First-principles data

amorphous 1:3:6 indium-gallium-zinc oxide, O atom (bonded to 2 In and 2 Zn; 3.50 Å from the defect) at interstitial H (charge -1; as a hydroxyl; nearest metals Zn at 2.5 Å, Zn at 2.6 Å, In at 2.7 Å, In at 2.8 Å and In at 3.1 Å); HSE06 on r2SCAN geometries (remark: such values missed their lab check; a learned potential made the glass; metals trap two of the electrons, and in HSE06 such forms are almost never as stable as charge +1); C_Q(¹⁷O): -3.54 MHz
amorphous Ga-Zn oxide (Ga:Zn = 5:1), O atom (bonded to 3 Ga at 1.84 to 2.02 Å), defect-free, quenched sample 4; LAK on r2SCAN geometries (remark: such values missed their lab check; a learned potential made the glass); C_Q(¹⁷O): -4.57 MHz
amorphous gallium-zinc oxide (2:1 Ga:Zn), O atom (bonded to 2 Ga and 1 Zn at 1.81 to 2.08 Å), quenched sample no. 3, free of defects; LAK on r2SCAN geometries (remark: such values missed their lab check; a learned potential made the glass); C_Q(¹⁷O): 3.08 MHz
amorphous 2:3:1 indium-gallium-zinc oxide, O atom (bonded to 4 In; 2.56 Å from the defect) at an O vacancy (charge +2; the missing O was bonded to 4 In; nearest metals In at 2.2 Å, In at 2.4 Å, In at 2.6 Å, Ga at 2.7 Å and In at 2.8 Å); LAK on r2SCAN geometries (remark: such values missed their lab check; a learned potential made the glass); C_Q(¹⁷O): -2.56 MHz
amorphous indium-gallium oxide (1:5 In:Ga), O atom (bonded to 3 Ga at 1.83 to 1.95 Å) (the 3rd highest in coupling of 3 such), quenched sample no. 7, free of defects; r2SCAN with semicore states (remark: such values missed their lab check; a learned potential made the glass); C_Q(¹⁷O): 4.49 MHz
amorphous indium-zinc oxide (1:2 In:Zn), O atom (bonded to 4 In; 2.75 Å from the defect) at interstitial H (charge -1; as a hydroxyl; nearest metals Zn at 2.3 Å, Zn at 2.5 Å, In at 2.6 Å, In at 2.6 Å and In at 2.8 Å); LAK on r2SCAN geometries (remark: such values missed their lab check; a learned potential made the glass; it may ionize in a larger cell; metals trap two of the electrons, and in HSE06 such forms are almost never as stable as charge +1; includes a lasting rearrangement of the glass; the sign means little, as η is near 1); C_Q(¹⁷O): 1.11 MHz
amorphous gallium-zinc oxide (1:5 Ga:Zn), O atom (bonded to 2 Ga and 2 Zn; to 2 Ga and 1 Zn without the defect; 2.41 Å from the defect) at an O vacancy with one H 2.5 Å away (charge -1; as H on metal; the missing O was bonded to 1 Ga and 3 Zn; the metals nearest to the vacant site are Ga at 1.6 Å, Zn at 1.6 Å, Zn at 1.7 Å, Zn at 2.5 Å and Ga at 3.2 Å); DFT (r2SCAN) (remark: such values missed their lab check; a learned potential made the glass; metals trap two of the electrons, and in HSE06 such forms are almost never as stable as charge +1); C_Q(¹⁷O): -3.40 MHz; asymmetry parameter η of the electric field gradient tensor: 0.70
amorphous 2:1:3 indium-gallium-zinc oxide, O atom (of a hydroxyl; neighbours Zn at 2.06 Å (which has 4 O), In at 2.17 Å (5 O), In at 2.50 Å (6 O); H at 0.985 Å; 0.98 Å from the defect) at two interstitial H from a split H2 (charge 0; as one H on metal and a hydroxyl; the metals nearest to either H are Zn at 1.7 Å, Zn at 1.8 Å, Zn at 2.2 Å, In at 2.6 Å and In at 2.8 Å); HSE06 on r2SCAN geometries (remark: such values missed their lab check; a learned potential made the glass); C_Q(¹⁷O): -4.70 MHz; asymmetry parameter η of the electric field gradient tensor: 0.40